LiInP₂Se₆ (P3̄1c) was studied in HSEsol, where its formation energy equals -0.5 eV per atom. Within DFT (r2SCAN), Sc₇Cl₁₂ (R3) is found to have a volumetric mass density of 2.82 g/cm³, an energy relative to competing phases of 14 meV atom⁻¹ and an atomization energy per atom of 4.40 eV per atom. LiBO₂ (Pna2₁) (metal: Li) was studied in DFT (r2SCAN), where its reduction potential vs. Li equals 1.08 V, its theoretical Li capacity of the first reduction plateau equals 507 mAh/g, its upper limit of the electrochemical stability window vs. Li equals 3.68 V and its Li capacity of the first oxidation step equals 308 mAh/g. Ba₃SrPa₂O₉ (P3̄m1) was studied in DFT (r2SCAN), where its mean atomic volume equals 18 Å^3/atom. LiCdF₃ (Pnma) was studied in DFT (r2SCAN), where its volumetric mass density equals 4.81 g/cm³, its energy relative to competing phases equals 77 meV atom⁻¹ and its atomization energy per atom equals 3.75 eV per atom. Within hybrid DFT (HSE06), CaCdCl₂F₂ (P4mm) is found to have a theoretical band gap of 4.4 eV. Within r2SCAN+D4, B₄H₄S₆ (P1̄) is found to have a theoretical direct band gap of 2.82 eV. Within r2SCAN+rVV10, CsMnFeSe3 (C2221) is found to have a theoretical band gap of 0.8 eV. rhombohedral FeF3 (R-3c) (transition: Néel) was studied in r2SCAN linear response, Monte Carlo, where its linear-response Néel temperature TN equals 491 K. When FeF3 (R-3c) is measured, the Néel temperature is 363 K (FeF3 type). Zr2Cu (P63/mmc) was studied in DFT (r2SCAN), where its maximum local moment m_max equals 0.57 Bohr magnetons, its Js equals 0.29 T, its magnitude of the spin polarisation P at the Fermi energy equals 46 % and its FM stabilisation energy against the most favourable competing order equals 9 meV per magnetic atom. Ca2Ir2Ge (C2/c) (no spin) was studied in DFT (r2SCAN), where its volumetric mass density equals 8.60 g/cm³, its atomization energy per atom equals 5.17 eV per atom and its DOS(EF) equals 0.18 per eV per atom. LiMnF₃ (R3c) was studied in DFT (PBE), where its volumetric mass density equals 3.42 g/cm³, its energy relative to competing phases equals 14 meV atom⁻¹ and its atomization energy per atom equals 4.36 eV per atom.